First-principles data

RPBE//r²SCAN+rVV10 gives the etch step (*N)2(*NH)SiF + MeOH(g) → (*N)2SiF(OCH3)···*NH2 (MeOH adding across the Si-N back bond (to *NH)) on β-Si3N4(0001) with 6.0 NH2 and 6.0 NH per nm² (1.50 nm² cell) (remark: r2SCAN+rVV10 missed its lab check on barriers) an activation barrier relative to the adsorbed state of 2.24 eV, a transition-state energy relative to the separated reactants of 2.18 eV and an activation barrier in the reverse direction of 0.70 eV. rev-vdW-DF2//r²SCAN+rVV10 predicts that the reaction C5H15N2Si* + H* → CH4 + C4H12N2Si* at a full inhibitor layer of tris(dimethylamino)(methyl)silane (bound by SiMe(NMe2)3 + H* → SiC5H15N2* + C2H7N; 1.8 per nm²) on amorphous Al2O3 with 7.2 OH per nm² (1.11 nm² cell) (remark: r2SCAN+rVV10 missed its lab check on layers' densities and losses; one patch of a glass that a learned potential made; the slab has a lower form) has a reaction barrier of 1.58 eV, a reaction energy to the adsorbed products of -0.28 eV, an energy of reaction to the separated products of -0.09 eV and a byproduct desorption energy, E_des of 0.20 eV. ωB97M-V//r²SCAN+rVV10 with a CCSD(T) cluster correction gives the reaction H* + H* → H2(g) (recombinative desorption; both atoms leave one Ge atom) with both atoms from the first of two neighbouring top atoms that aren't dimerised (GeH-H and GeH-H) on H-covered Si(001)-2×1, with its top layer of Ge (2.36 nm² slab cell) (remark: r2SCAN+rVV10 missed its lab check on barriers) an activation energy Ea of 1.80 eV and a barrier for the back reaction of the adsorbed products of 0.45 eV. rev-vdW-DF2//r²SCAN+rVV10 predicts that the reaction Ru(chd)(CO)2* + H2 → Ru(chd)(CO)(H2)* + CO on methylated amorphous SiO2 (a model of SiOCH), with 2.8 Si-CH3 and 1.4 OH per nm², carrying the product of Ru(chd)(CO)3 → Ru(chd)(CO)2* + CO (lateral cell area: 1.45 nm²) (remark: not checked against measurements; an approximate top, which may be no true saddle; an unconfirmed saddle; one patch of a glass that a learned potential made; the slab may have a lower form) has an activation energy from the adsorbed state of 1.42 eV and a transition-state energy relative to the separated reactants of 1.33 eV. rev-vdW-DF2//r²SCAN+rVV10 gives the reaction SiH4(g) → SiH3* + H* (dissociative adsorption) at the two atoms of one dimer (bare Si and bare Si) on clean Si(001)-2×1, with one As atom just under the site (2.36 nm² cell) (remark: r2SCAN+rVV10 missed its lab check on barriers) an activation barrier relative to the adsorbed state of 0.42 eV, a transition-state energy relative to the separated reactants of 0.06 eV, a ΔE‡_rev of 1.92 eV and an overall kinetic barrier (largest cumulative energy climb between any state and a later one) of 0.42 eV. ωB97M-V//r²SCAN+rVV10 with a CCSD(T) cluster correction gives the reaction Cl* + H* → HCl(g) (recombinative desorption; both atoms leave one Si atom) with both atoms from the first of two neighbouring top atoms that aren't dimerised (SiH-Cl and SiH-H) on otherwise H-passivated Si(001) 2×1 strained −3.0% in plane (2.22 nm² slab cell) (remark: r2SCAN+rVV10 missed its lab check on barriers) an activation energy Ea of 2.89 eV and a barrier for the back reaction of the adsorbed products of 0.63 eV. rev-vdW-DF2//r²SCAN+rVV10 gives the reaction BuCN → C5H8N* + H* (by C-H scission, on the surface's metal atoms; BuCN = pentanenitrile) on bare TiN(100) (1.16 nm² cell) (remark: r2SCAN+rVV10 missed its lab check on barriers) an activation energy from the adsorbed state of 1.42 eV and a transition-state energy relative to the separated reactants of 0.50 eV. RPBE//r²SCAN+rVV10 gives the reaction H2(g) + Cl* → H* + HCl(g) (exchange with a surface group; the molecule's H atom bonds to the surface group's Cl atom, and the rest of the molecule stays on the surface) at a surface Ga atom at the trench's edge on otherwise pristine GaAs(001)-(2×4)β2 (with an H-terminated As neighbour, 2.55 nm² supercell) (remark: not checked against measurements) an activation barrier relative to the adsorbed state of 1.69 eV, a transition-state energy relative to the separated reactants of 1.77 eV, a barrier for the back reaction of the adsorbed products of 0.93 eV and an overall energy barrier including desorption (largest rise from any state to a later one) of 1.77 eV. rev-vdW-DF2//r²SCAN+rVV10 gives the reaction O-H* + MoO2Cl2 → O-MoOCl2(OH)* on amorphous InGaZnO4 with 6.9 OH/nm² (lateral cell area: 1.16 nm²) (remark: r2SCAN+rVV10 missed its lab check on barriers; a lower path may exist; one patch of a glass that a learned potential made; the adsorbed molecule has a nearly broken bond; the slab has a lower form) an activation energy from the adsorbed state of 0.72 eV. RPBE//r²SCAN+rVV10 gives the reaction CF3COOH → O2CCF3* + H* on clean Ru(0001) (lateral cell area: 1.01 nm²) (remark: r2SCAN+rVV10 missed its lab check on barriers) an activation energy from the adsorbed state of 0.03 eV and a transition-state energy relative to the separated reactants of 0.21 eV. r²SCAN+rVV10 gives the reaction Al(CH3)3(g) → Al(CH3)2* + CH3* (dissociative adsorption; Al(CH3)2 goes to the Ga rest atom and CH3 to the Ga adatom) at an adatom and the nearest rest atom (bare Ga and bare Ga) on clean Ga-adatom GaN(0001)-(2×2) surface (1.05 nm² slab cell) (remark: this method missed its lab check on barriers; a higher saddle may lie on the way; the saddle covers only a later part of the step) an activation energy relative to the initial point of the path of 0.04 eV, a transition-state energy relative to the separated reactants of -1.75 eV, a ΔE‡_rev of 0.29 eV and an overall kinetic barrier (largest cumulative energy climb between any state and a later one) of 0.04 eV. r²SCAN+rVV10 gives the reaction Al(iBu)3 → C12H26Al* + H* (by C-H scission; Al(iBu)3 = triisobutylaluminium) on clean Mo(110) (lateral cell area: 1.54 nm²) (remark: this method missed its lab check on barriers; a lower path may exist) an activation energy from the adsorbed state of 0.48 eV and a transition-state energy relative to the separated reactants of -2.56 eV. ωB97M-V//r²SCAN+rVV10 predicts that the reaction O-H* + Ru(PhEt)(Et-chd) → O-Ru(Et-chd)(PhEt·H)* (Ru(PhEt)(Et-chd) = (1-ethyl-1,4-cyclohexadiene)(ethylbenzene)ruthenium) on amorphous HfO2 with 6.7 OH/nm² (lateral cell area: 1.19 nm²) (remark: r2SCAN+rVV10 missed its lab check on barriers; a lower path may exist; crowded by its periodic images; one patch of a glass that a learned potential made) has an activation energy from the adsorbed state of 2.39 eV and a transition-state energy relative to the separated reactants of 0.85 eV. rev-vdW-DF2//r²SCAN+rVV10 gives the etch step (*Ge)3GeH + H2O(g) → (*Ge)3Ge(OH) + H2(g) (H2O replacing H) on Ge(111), with one H on each top Ge atom (1.25 nm² cell) (remark: r2SCAN+rVV10 missed its lab check on barriers) an activation barrier relative to the adsorbed reactants of 1.61 eV, a transition-state energy relative to the separated reactants of 1.48 eV, a transition-state energy relative to the adsorbed products of 1.60 eV and an overall energy barrier (largest increase from any state to a subsequent one, including desorption) of 1.61 eV.